DFT results

| compound | system | functional | remark | result |
|---|---|---|---|---|
| yttrium-doped wurtzite AlN (8.33% of cation sites) | (0001)-oriented film at -2% biaxial strain, single Al44Y4N48 special quasirandom structure, monodomain | r²SCAN+rVV10 | not checked against measurements | elastic constant C11 386 GPa; elastic constant C12 166 GPa; elastic constant C13 123 GPa; elastic constant C33 375 GPa; elastic constant C44 98 GPa |
| polar orthorhombic (Pca21) Hf0.5Zr0.5O2 with Ga on 6.25% of the cation sites and compensating vacancies on 1.56% of the O sites | (001) film at -2% biaxial strain, one quasi-random Hf15Zr15Ga2O63 cell, single domain, axis 1 the long one and 3 along the polarization as counted from fluorite | LDA | not checked against measurements | elastic constant C11 430 GPa; elastic constant C22 417 GPa; elastic constant C33 436 GPa; elastic constant C23 161 GPa; elastic constant C13 142 GPa; elastic constant C12 205 GPa |
| HfO2:(La,Ta) in the polar Pca2₁ phase, on 12.5% and 12.5% of cation sites respectively | at zero stress, single quasirandom Hf24La4Ta4O64 supercell without domain walls, tensor axes: 1 long axis, 3 along P (P = 0 in fluorite) | LDA | not checked against measurements | elastic constant C11 340 GPa; elastic constant C22 382 GPa; elastic constant C33 326 GPa; elastic constant C23 136 GPa; elastic constant C13 108 GPa; elastic constant C12 153 GPa |
| wurtzite AlN co-doped with Be (8.33% of cation sites) and Ti (8.33% of cation sites) | zero stress, one Al40Be4Ti4N48 special quasirandom structure (SQS), single-domain | PBEsol | not checked against measurements | elastic constant C11 355 GPa; elastic constant C12 138 GPa; elastic constant C13 117 GPa; elastic constant C33 303 GPa; elastic constant C44 105 GPa |
| polar orthorhombic (Pca21) ZrO2 with Y on 3.12% of the cation sites and V on 3.12% of the cation sites | stress-free, one quasi-random Zr30YVO64 cell, single domain, axis 1 the long one and 3 along the polarization as counted from fluorite | r2SCAN | not checked against measurements | elastic constant C11 299 GPa; elastic constant C22 369 GPa; elastic constant C33 367 GPa; elastic constant C23 123 GPa; elastic constant C13 89 GPa; elastic constant C12 114 GPa |
| gadolinium-doped wurtzite Ga0.75Sc0.25N (4.17% of cation sites) | zero stress, one Ga34Sc12Gd2N48 special quasirandom structure (SQS), single-domain | r2SCAN | not checked against measurements | elastic constant C11 283 GPa; elastic constant C12 136 GPa; elastic constant C13 117 GPa; elastic constant C33 248 GPa; elastic constant C44 77 GPa |
| wurtzite GaN with Mg on 12.5% of the cation sites and compensating vacancies on 4.17% of the N sites | stress-free, one quasi-random Ga42Mg6N46 cell, single domain | r²SCAN+rVV10 | not checked against measurements | elastic constant C11 302 GPa; elastic constant C12 121 GPa; elastic constant C13 94 GPa; elastic constant C33 320 GPa; elastic constant C44 79 GPa |
| polar orthorhombic (Pca21) HfO2 with Mg on 3.12% of the cation sites and compensating vacancies on 1.56% of the O sites | (001) layer strained biaxially by +2%, random alloy modelled by a single Hf31MgO63 SQS, no domain walls, long axis as 1 and polarization direction as 3, fluorite taken as the nonpolar reference | r²SCAN+rVV10 | not checked against measurements | elastic constant C11 266 GPa; elastic constant C22 374 GPa; elastic constant C33 366 GPa; elastic constant C23 109 GPa; elastic constant C13 73 GPa; elastic constant C12 79 GPa |
| wurtzite AlN with Sc on 20.8% of the cation sites | stress-free, one quasi-random Al38Sc10N48 cell, single domain | r2SCAN | - | elastic constant C11 341 GPa; elastic constant C12 143 GPa; elastic constant C13 124 GPa; elastic constant C33 274 GPa; elastic constant C44 107 GPa |
| Hf-doped wurtzite GaN with Hf on 6.25% of cation sites and charge-compensating vacancies on 2.08% of cation sites | zero stress, one Ga44Hf3N48 special quasirandom structure (SQS), single-domain | PBEsol | not checked against measurements | elastic constant C11 312 GPa; elastic constant C12 126 GPa; elastic constant C13 95 GPa; elastic constant C33 331 GPa; elastic constant C44 82 GPa |
| Hf-doped wurtzite GaN with Hf on 12.5% of cation sites and charge-compensating vacancies on 4.17% of cation sites | zero stress, one Ga40Hf6N48 special quasirandom structure (SQS), single-domain | PBEsol | not checked against measurements | elastic constant C11 288 GPa; elastic constant C12 125 GPa; elastic constant C13 98 GPa; elastic constant C33 275 GPa; elastic constant C44 78 GPa |
| polar o-phase (Pca21) Hf0.25Zr0.75O2 containing uncompensated O vacancies at a site concentration of 6.25% | at zero stress, single quasirandom Zr24Hf8O60 supercell without domain walls, tensor axes: 1 long axis, 3 along P (P = 0 in fluorite) | PBEsol | not checked against measurements | elastic constant C11 354 GPa; elastic constant C22 346 GPa; elastic constant C33 307 GPa; elastic constant C23 115 GPa; elastic constant C13 110 GPa; elastic constant C12 149 GPa |
| polar orthorhombic (Pca21) Hf0.5Zr0.5O2 with Ba on 3.12% of the cation sites and compensating vacancies on 1.56% of the O sites | (001) layer strained biaxially by -2%, random alloy modelled by a single Zr16Hf15BaO63 SQS, no domain walls, long axis as 1 and polarization direction as 3, fluorite taken as the nonpolar reference | r2SCAN | not checked against measurements | elastic constant C11 425 GPa; elastic constant C22 371 GPa; elastic constant C33 394 GPa; elastic constant C23 137 GPa; elastic constant C13 129 GPa; elastic constant C12 179 GPa |
| yttrium-doped wurtzite Al0.83Sc0.17N (2.08% of cation sites) | zero stress, one Al39Sc8YN48 special quasirandom structure (SQS), single-domain | r2SCAN | not checked against measurements | elastic constant C11 340 GPa; elastic constant C12 141 GPa; elastic constant C13 123 GPa; elastic constant C33 281 GPa; elastic constant C44 104 GPa |
| lanthanum-doped wurtzite GaN (16.7% of cation sites) | (0001)-oriented film at -1% biaxial strain, single Ga40La8N48 special quasirandom structure, monodomain | PBEsol | not checked against measurements | elastic constant C11 257 GPa; elastic constant C12 131 GPa; elastic constant C13 105 GPa; elastic constant C33 279 GPa; elastic constant C44 60 GPa |
| wurtzite AlN co-doped with Ca (8.33% of cation sites) and Ti (8.33% of cation sites) | (0001)-oriented film at +1% biaxial strain, single Al40Ca4Ti4N48 special quasirandom structure, monodomain | LDA | not checked against measurements | elastic constant C11 319 GPa; elastic constant C12 135 GPa; elastic constant C13 122 GPa; elastic constant C33 256 GPa; elastic constant C44 103 GPa |